DFT results

formula & symmetry & method & formation energy [eV/atom] \\
\hline
Ti2SiO6 & C222 & PBEsol & -2.98 \\